Within GGA-PBEsol, HfCoCuAl (space group Pmm2) (remark: doubtful) is found to have an electron-phonon coupling strength λ of 0.525 and a mean free path of electrons at room temperature of 4.071 nm.
Within r²SCAN, TiWGe2Si2 (space group C2) is found to have an electron-phonon coupling strength λ of 0.375 and a mean free path of electrons at room temperature of 5.902 nm.
Within r²SCAN, Ta2WTi3 (space group Amm2) (on the lattice of Ta2WMo3) is found to have an electron-phonon coupling strength λ of 1.228 and a mean free path of electrons at room temperature of 1.696 nm.
ScRhPtPd (space group Pmmm) was studied in r²SCAN, where its electron-phonon coupling strength λ equals 0.410 and its mean free path of electrons at room temperature equals 5.304 nm.
Within r²SCAN, SrAl2GaGe (space group Imm2) is found to have an electron-phonon coupling strength λ of 0.481 and a mean free path of electrons at room temperature of 7.627 nm.
Al2NP (space group P-4m2) (-2.4% uniaxial strain along [100], other dimensions held) was studied in GGA-PBEsol (remark: doubtful), where its electron-phonon coupling strength λ equals 0.295 and its mean free path of electrons at room temperature equals 20.81 nm.
fcc Ca (space group Fm-3m) was studied in GGA-PBEsol, where its electron-phonon coupling strength λ equals 0.155 and its mean free path of electrons at room temperature equals 13.89 nm.
Mg2LuAg (space group F-43m) (on the lattice of Mg2LaAg) was studied in r²SCAN, where its electron-phonon coupling strength λ equals 0.519 and its mean free path of electrons at room temperature equals 6.096 nm.